Simulation summary

Calculations on the ligand redistribution WH2F4(g) + AlH3(g) → WH3F3(g) + AlH2F(g) with transition-state theory with Eckart tunneling on PBE0-D3(BJ)//ωB97X-D3(BJ) (remark: not checked against measurements; in ωB97M-V at 300 °C it's limited by collisions, so only an upper bound; part of the path wasn't followed, so the barrier may be higher; overstated, as the saddle lies below the reactants; the pair may be trapped as a complex) yield a log₁₀[k_∞(100 °C)/(cm³ molec⁻¹ s⁻¹)] of -9.4, a log₁₀[k_∞(200 °C)/(cm³ molec⁻¹ s⁻¹)] of -9.3, a log₁₀[k_∞(300 °C)/(cm³ molec⁻¹ s⁻¹)] of -9.4 and a log₁₀[k_∞(400 °C)/(cm³ molec⁻¹ s⁻¹)] of -9.7.

Calculations on the oxygen-transfer redox reaction Ir(CH2CHCH2)(CO)3(g) + N2O(g) → IrO(CH2CHCH2)(CO)3(g) + N2(g) with transition-state theory with Eckart tunneling on r2SCAN-D4//ωB97X-D3(BJ) (remark: the same calculation in ωB97M-V missed its lab check on rates; the pair may be trapped as a complex; a far lower saddle may exist) yield a log₁₀[k_∞(100 °C)/(cm³ molec⁻¹ s⁻¹)] of -37.5, a log₁₀[k_∞(200 °C)/(cm³ molec⁻¹ s⁻¹)] of -32.3, a log₁₀[k_∞(300 °C)/(cm³ molec⁻¹ s⁻¹)] of -28.8 and a log₁₀[k_∞(400 °C)/(cm³ molec⁻¹ s⁻¹)] of -26.4.

With transition-state theory with Eckart tunneling on PW6B95-D3(BJ)//ωB97X-D3(BJ), we obtain for the gas-phase abstraction Rh(MeCp)(chd) + CH3 → Rh(cyclo[C(CH2)CHCHCHCH])(chd) + CH4 (chd: 1,3-cyclohexadiene) (remark: not checked against measurements) a log₁₀[k_∞(100 °C)/(cm³ molec⁻¹ s⁻¹)] of -17.2, a log₁₀[k_∞(200 °C)/(cm³ molec⁻¹ s⁻¹)] of -16.5, a log₁₀[k_∞(300 °C)/(cm³ molec⁻¹ s⁻¹)] of -16.0 and a log₁₀[k_∞(400 °C)/(cm³ molec⁻¹ s⁻¹)] of -15.5.

With transition-state theory with Eckart tunneling on PW6B95-D3(BJ)//ωB97X-D3(BJ), we obtain for the gas-phase insertion Ru(CH3)Cp(CO)2 + SiF2 → Ru(SiF2CH3)Cp(CO)2 (remark: the same calculation in ωB97M-V missed its lab check on rates; one step's saddle wasn't found in DFT; may be far slower at low pressure) a log₁₀[k_∞(100 °C)/(cm³ molec⁻¹ s⁻¹)] of -24.7, a log₁₀[k_∞(200 °C)/(cm³ molec⁻¹ s⁻¹)] of -22.6, a log₁₀[k_∞(300 °C)/(cm³ molec⁻¹ s⁻¹)] of -21.2 and a log₁₀[k_∞(400 °C)/(cm³ molec⁻¹ s⁻¹)] of -20.2.

Calculations on the gas-phase addition MoO2(acac)2 + N2H4 → MoO(NH2NH)(acac)2(OH) (acac: acetylacetonate) with transition-state theory with Eckart tunneling on PBE0-D3(BJ)//ωB97X-D3(BJ) (remark: not checked against measurements; part of the path wasn't followed, so the barrier may be higher; may be far slower at low pressure) yield a log₁₀[k_∞(100 °C)/(cm³ molec⁻¹ s⁻¹)] of -29.0, a log₁₀[k_∞(200 °C)/(cm³ molec⁻¹ s⁻¹)] of -26.3, a log₁₀[k_∞(300 °C)/(cm³ molec⁻¹ s⁻¹)] of -24.3 and a log₁₀[k_∞(400 °C)/(cm³ molec⁻¹ s⁻¹)] of -22.9.

Calculations on the gas-phase ligand exchange MoHCp(CO)3 + SiH3N(CH3)2 → Mo(N(CH3)2)Cp(CO)3 + SiH4 with transition-state theory with Eckart tunneling on r2SCAN-D4//ωB97X-D3(BJ) (remark: not checked against measurements; part of the path wasn't followed, so the barrier may be higher) yield a log₁₀[k_∞(100 °C)/(cm³ molec⁻¹ s⁻¹)] of -48.4, a log₁₀[k_∞(200 °C)/(cm³ molec⁻¹ s⁻¹)] of -41.7, a log₁₀[k_∞(300 °C)/(cm³ molec⁻¹ s⁻¹)] of -37.2 and a log₁₀[k_∞(400 °C)/(cm³ molec⁻¹ s⁻¹)] of -34.1.

Calculations on the gas-phase protolysis TaHF4 + H2 → TaH2F3 + HF with transition-state theory with Eckart tunneling on r2SCAN-D4//ωB97X-D3(BJ) (remark: the same calculation in ωB97M-V missed its lab check on rates) yield a log₁₀[k_∞(100 °C)/(cm³ molec⁻¹ s⁻¹)] of -34.6, a log₁₀[k_∞(200 °C)/(cm³ molec⁻¹ s⁻¹)] of -29.5, a log₁₀[k_∞(300 °C)/(cm³ molec⁻¹ s⁻¹)] of -26.3 and a log₁₀[k_∞(400 °C)/(cm³ molec⁻¹ s⁻¹)] of -24.1.

With transition-state theory with Eckart tunneling on PBE0-D3(BJ)//ωB97X-D3(BJ), we obtain for the bimolecular gas-phase abstraction step Cl + SiH(CH3)3 → Si(CH3)3 + HCl (remark: in ωB97M-V at 300 °C it's limited by collisions, so only an upper bound; overstated, as the saddle lies below the reactants) a log₁₀[k_∞(100 °C)/(cm³ molec⁻¹ s⁻¹)] of -9.3, a log₁₀[k_∞(200 °C)/(cm³ molec⁻¹ s⁻¹)] of -9.3, a log₁₀[k_∞(300 °C)/(cm³ molec⁻¹ s⁻¹)] of -9.3 and a log₁₀[k_∞(400 °C)/(cm³ molec⁻¹ s⁻¹)] of -9.2.

Calculations on the gas-phase protolysis TaBr5 + (CH3)2NNH2 → Ta(CH3N(CH3)NH)Br4 + HBr with transition-state theory with Eckart tunneling on PBE0-D3(BJ)//ωB97X-D3(BJ) (remark: the same calculation in ωB97M-V missed its lab check on rates; overstated, as the saddle lies below the reactants) yield a log₁₀[k_∞(100 °C)/(cm³ molec⁻¹ s⁻¹)] of -14.6, a log₁₀[k_∞(200 °C)/(cm³ molec⁻¹ s⁻¹)] of -14.8, a log₁₀[k_∞(300 °C)/(cm³ molec⁻¹ s⁻¹)] of -14.9 and a log₁₀[k_∞(400 °C)/(cm³ molec⁻¹ s⁻¹)] of -14.9.

Calculations on the abstraction reaction SiCl(CH3)3 + NH2 → SiCl(CH2)(CH3)2 + NH3 in the gas phase with transition-state theory with Eckart tunneling on CCSD(T)//ωB97X-D3(BJ) (remark: this method's rates of abstraction were about tenfold off measurements) yield a log₁₀[k_∞(100 °C)/(cm³ molec⁻¹ s⁻¹)] of -17.2, a log₁₀[k_∞(200 °C)/(cm³ molec⁻¹ s⁻¹)] of -16.5, a log₁₀[k_∞(300 °C)/(cm³ molec⁻¹ s⁻¹)] of -15.9 and a log₁₀[k_∞(400 °C)/(cm³ molec⁻¹ s⁻¹)] of -15.4.

With transition-state theory with Eckart tunneling on PW6B95-D3(BJ)//ωB97X-D3(BJ), we obtain for the ligand redistribution GeCl4(g) + In(CH3)3(g) → GeCl3CH3(g) + In(CH3)2Cl(g) (remark: not checked against measurements) a log₁₀[k_∞(100 °C)/(cm³ molec⁻¹ s⁻¹)] of -24.7, a log₁₀[k_∞(200 °C)/(cm³ molec⁻¹ s⁻¹)] of -22.8, a log₁₀[k_∞(300 °C)/(cm³ molec⁻¹ s⁻¹)] of -21.5 and a log₁₀[k_∞(400 °C)/(cm³ molec⁻¹ s⁻¹)] of -20.5.

Calculations on the ligand redistribution Pt(CH3)2F4(g) + Al(CH3)3(g) → Pt(CH3)3F3(g) + Al(CH3)2F(g) with transition-state theory with Eckart tunneling on PW6B95-D3(BJ)//ωB97X-D3(BJ) (remark: not checked against measurements; the pair may be trapped as a complex) yield a log₁₀[k_∞(100 °C)/(cm³ molec⁻¹ s⁻¹)] of -20.3, a log₁₀[k_∞(200 °C)/(cm³ molec⁻¹ s⁻¹)] of -19.4, a log₁₀[k_∞(300 °C)/(cm³ molec⁻¹ s⁻¹)] of -18.7 and a log₁₀[k_∞(400 °C)/(cm³ molec⁻¹ s⁻¹)] of -18.2.

Calculations on SnCl4 + H2O2 → Sn(OOH)Cl3 + HCl (gas-phase protonolysis) with transition-state theory with Eckart tunneling on r2SCAN-D4//ωB97X-D3(BJ) (remark: the same calculation in ωB97M-V missed its lab check on rates) yield a log₁₀[k_∞(100 °C)/(cm³ molec⁻¹ s⁻¹)] of -20.0, a log₁₀[k_∞(200 °C)/(cm³ molec⁻¹ s⁻¹)] of -18.6, a log₁₀[k_∞(300 °C)/(cm³ molec⁻¹ s⁻¹)] of -17.7 and a log₁₀[k_∞(400 °C)/(cm³ molec⁻¹ s⁻¹)] of -17.0.

Calculations on the gas-phase protonolysis V(N(CH3)2)4 + N2H4 → V(N(CH3)2)3(NH2NH) + HN(CH3)2 with transition-state theory with Eckart tunneling on r2SCAN-D4//ωB97X-D3(BJ) (remark: the same calculation in ωB97M-V missed its lab check on rates; part of the path wasn't followed, so the barrier may be higher) yield a log₁₀[k_∞(100 °C)/(cm³ molec⁻¹ s⁻¹)] of -22.2, a log₁₀[k_∞(200 °C)/(cm³ molec⁻¹ s⁻¹)] of -20.6, a log₁₀[k_∞(300 °C)/(cm³ molec⁻¹ s⁻¹)] of -19.5 and a log₁₀[k_∞(400 °C)/(cm³ molec⁻¹ s⁻¹)] of -18.7.

With transition-state theory with Eckart tunneling on ωB97M-V//ωB97X-D3(BJ), we obtain for the gas-phase silylation NiCl2 + Si2Cl6 → Ni(SiCl3)Cl + SiCl4 (remark: not checked against measurements; needs a change of spin, so may be far slower) a decadic logarithm of the infinite-pressure rate coefficient in cm³ s⁻¹ molecule⁻¹ for the triplet route at 100 °C of -25.0, a decadic logarithm of the infinite-pressure rate coefficient in cm³ s⁻¹ molecule⁻¹ for the triplet route at 200 °C of -22.7, a decadic logarithm of the infinite-pressure rate coefficient in cm³ s⁻¹ molecule⁻¹ for the triplet route at 300 °C of -21.1 and a decadic logarithm of the infinite-pressure rate coefficient in cm³ s⁻¹ molecule⁻¹ for the triplet route at 400 °C of -20.0.

With transition-state theory with Eckart tunneling on PBE0-D3(BJ)//ωB97X-D3(BJ), we obtain for In(CH3)F2 + HF → InF3 + CH4 (gas-phase protonolysis) (remark: the same calculation in ωB97M-V missed its lab check on rates) a log₁₀[k_∞(100 °C)/(cm³ molec⁻¹ s⁻¹)] of -20.8, a log₁₀[k_∞(200 °C)/(cm³ molec⁻¹ s⁻¹)] of -19.3, a log₁₀[k_∞(300 °C)/(cm³ molec⁻¹ s⁻¹)] of -18.2 and a log₁₀[k_∞(400 °C)/(cm³ molec⁻¹ s⁻¹)] of -17.4.